Computed values

Ir3Ge7(110) [Im-3m]/CdS(110) [F-43m]; r2SCAN+rVV10 (remark: this method failed a lab check: work of separation); work of separation per unit area: 1.19 J/m2